First-principles data

According to RPBE, substitutional phosphorus in cobalt metal (Fm-3m) (remark: this method missed its lab check) has a one third of the trace of the isotropic elastic dipole tensor, Tr(P)/3 (positive if the defect expands the lattice) of -1.8 eV. According to DFT (PBEsol), the band of the S-H stretch of SH2 bonded to Zn (the 6th highest in wavenumber of 6 such; one mode per cell) on ZnS(110) (B3 structure) with a partially dissociated H2S layer (1:1 with surface Zn, one-third present as SH + H) (supercell cross-section 1.2 nm²) (remark: not checked against measurements; rough, from few k-points) has an infrared intensity per cell, sum of the two in-plane polarizations of 4800 km/mol. At the DFT (PBEsol) level, the band of the antisymmetric C-H stretch of CH3 bonded to Ge (2 modes per cell) at the reacting site after the step SiH3CH3(g) → SiH3* + CH3* (at the two atoms of one dimer (bare Ge and bare Ge)) on otherwise H-covered Si(001)-2×1 (2.4 nm² cell) (remark: the product may have lower forms) shows a harmonic freq. (intensity-weighted avg.) of 3061 cm⁻¹. At the RPBE + harmonic transition-state theory on rescaled rev-vdW-DF2 geometries and vibrations level, inward O diffusion at Cu(100) (1.7 × 10¹⁴ O atoms/cm², migration from the most favorable site no deeper than 2.15 Å to the most favorable one 2.15–4.3 Å deep) shows a log10 k (k in s⁻¹) at 200 °C of 10.4, a log10 k (k in s⁻¹) at 300 °C of 10.8 and a log10 k (k in s⁻¹) at 400 °C of 11.1.